Calculated properties

Within rVV10, Hf3ZrTi2C3N3 in P31m (remark: doubtful: it includes the strain energy of another functional's geometry) is found to have an energy of mixing ΔE_mix (reference states: HfZrCN and HfTiCN, both in space group P3m1) of 11.91 meV atom⁻¹.
Within B3LYP, the (010) surface of AlTaN2O in Cc (12.2 Å thin film) is found to have a theoretical minimum direct band gap of 2.745 eV.
Within rev-vdW-DF2, a sheet of GeBiSbTe4 in C2/m (1 layer) is found to have an ionization potential of 5.25 eV.
A neutral La vacancy in LaNbO4 in I41/a (24-atom cell, from the pure elements) was studied in SevenNet-l3i5 (machine-learned potential), where its formation energy equals 13.98 eV.
The (0001) surface of CaMg2Sb2 (calcium magnesium antimonide) in P-3m1 (22.4 Å thin film) was studied in HSE06@PBE, where its ionization potential equals 4.16 eV.
Within HSE06@PBE, the (001) surface of silver diphosphide in P2_1/c (14.5 Å thin film) is found to have a theoretical minimum direct band gap of 0.878 eV.
Within DFT (PBEsol), the (010) surface of Li3AuS2 (lithium gold sulfide) in Ibam (5.6 Å thin film) is found to have a mean distance to the closest neighbouring atom of 2.381 Å, a height difference between the highest and lowest nuclei in the film of 4.405 Å and a smallest interatomic separation of 2.333 Å.
Cu2TiCr3S8 (copper titanium chromium sulfide) in R-3m was studied in DFT (PBEsol), where its volume per atom equals 16.5 A^3/atom.
Within r2SCAN+D3(BJ), a sheet of BeSiCTe in R3m (3 layers) is found to have a N(E) within ~0.2 eV of E_F of 0.145 states/eV per atom.
The (100) surface of PbGeSSe in Pmn2_1 (10.2 Å thin film) was studied in revTPSS, where its CBM depth below vacuum equals 3.87 eV.
A (11-20) film of strontium nitride fluoride (approximately 8 Å thick, {110} in cubic notation, with bromine replacing the outermost fluorine) was studied in hybrid DFT (HSE06), where its theoretical bandgap equals 1.50 eV.
Within DFT (PBE), neutral antisite vanadium on the Si sublattice (site 1 of 2) in InSi2VO8 in I-4m2 (periodic cell with 36 atoms) is found to have an average outward breathing displacement of the defect's nearest neighbours of 0.057 Å and a maximum host-atom displacement Δr_max of 0.084 Å.